DFT results

According to DFT-PBE, Mg6SSe5 (space group P3m1) has a formation enthalpy of -1.28 eV per atom.
At the PET-OMAD-S (machine-learned potential) level, HgZnSiTe4 (space group I-4) shows a formation enthalpy of -0.15 eV per atom.
At the r2SCAN+rVV10 level, Sn2GeSiO8 (space group P2) shows a formation enthalpy of -2.14 eV per atom.
At the optB88-vdW level, LaNi4Au (space group P-6m2) (remark: doubtful: it includes the strain energy of another functional's geometry) shows a formation enthalpy of -0.33 eV per atom.
According to SevenNet-0 (machine-learned potential), LuBiAl2O6 (space group P4/mmm) has a formation enthalpy of -2.61 eV per atom.
According to DFT-PBEsol, TlYSn2O6 (space group I-42m) has a formation enthalpy of -1.93 eV per atom.
According to DFT-PBE, AgAlO2 (silver aluminate) (space group R3m) has a formation enthalpy of -1.89 eV per atom.
At the r2SCAN+rVV10 level, SnZnS2 (space group Pm) shows a formation enthalpy of -0.60 eV per atom.
At the MACE-MPA-0 (machine-learned potential) level, Pb2SnZrO6 (space group Fm-3m) shows a formation enthalpy of -2.04 eV per atom.
At the DFT-PBE level, Pt2SnSi (space group Pmn21) (remark: doubtful: it includes the strain energy of another functional's geometry) shows a formation enthalpy of -0.55 eV per atom.
At the DFT-r2SCAN level, NiAgCu2 (space group P2/m) (remark: doubtful: it includes the strain energy of another functional's geometry) shows a formation enthalpy of 0.18 eV per atom.
According to DFT-PBEsol, WMo2N3 (space group Cm) (remark: doubtful: it includes the strain energy of another functional's geometry) has a formation enthalpy of -0.54 eV per atom.
According to MACE-MPA-0 (machine-learned potential), Zr2Ta3N5 (space group R-3m) has a formation enthalpy of -1.27 eV per atom.
At the DFT-PBE level, PbSiCTe (space group R3m) (remark: doubtful: it includes the strain energy of another functional's geometry) shows a formation enthalpy of 0.58 eV per atom.
At the PBE+U level, Li2CoCr3O8 (space group P-1) shows a formation enthalpy of -2.08 eV per atom.
According to DFT-PBE, GdTaP2Cl2 (space group R-3m) has a formation enthalpy of -0.62 eV per atom.
At the DFT-r2SCAN level, Ni2SiGe (space group Pmc21) (remark: doubtful: it includes the strain energy of another functional's geometry) shows a formation enthalpy of -0.35 eV per atom.
At the SevenNet-0 (machine-learned potential) level, MnFeNi (space group Cm) shows a formation enthalpy of 0.00 eV per atom.
According to DFT-PBE, Ba3CdNb2O9 (barium cadmium niobate) (space group P-3m1) has a formation enthalpy of -2.68 eV per atom.
At the WC level, Nb6AlSb (space group Pm-3) (remark: doubtful: it includes the strain energy of another functional's geometry) shows a formation enthalpy of -0.24 eV per atom.
According to DFT (LDA), Ta2O5 (tantalum pentoxide) (space group Cmmm) (starting from the P2/m structure) has a formation enthalpy of -3.19 eV per atom. Experiment gives Ta2O5 (phase not stated) a formation enthalpy of -3.028 eV/atom (298 K, combustion calorimetry).
According to DFT-r2SCAN, MgZnO2 (space group Cm) (remark: doubtful: it includes the strain energy of another functional's geometry) has a formation enthalpy of -2.30 eV per atom.
According to DFT-PBEsol, InGaAlAs3 (space group Imm2) has a formation enthalpy of -0.30 eV per atom.
At the rVV10 level, InGaS2 (space group P63mc) shows a formation enthalpy of -0.65 eV per atom.
At the DFT-PBEsol level, Co2ZnC (space group Fm-3m) shows a formation enthalpy of 0.86 eV per atom.
At the DFT-PBE level, Mg6GaSn (space group P4/mmm) shows a formation enthalpy of -0.11 eV per atom.
According to SevenNet-l3i5 (machine-learned potential), LaPt5 (space group P6/mmm) has a formation enthalpy of -0.78 eV per atom.
At the rSCAN level, HgBa2CuO4 (space group P4/mmm) (remark: doubtful: it includes the strain energy of another functional's geometry) shows a formation enthalpy of -1.80 eV per atom.
At the DFT-PBE level, InBPAs (space group P3m1) shows a formation enthalpy of 0.12 eV per atom.
According to DFT-r2SCAN, Zn3P2 (space group Pn-3m) has a formation enthalpy of -0.08 eV per atom. As measured, Zn3P2 (P42/nmc) has a formation enthalpy of -159.1 kJ/mol, or -0.32969 eV/atom (298 K).
According to r2SCAN+rVV10, Al3P2As (space group Cm) (remark: doubtful: it includes the strain energy of another functional's geometry) has a formation enthalpy of -0.69 eV per atom.
According to DFT-PBE, a sheet of ScSbTe3 has a formation enthalpy of -0.65 eV per atom.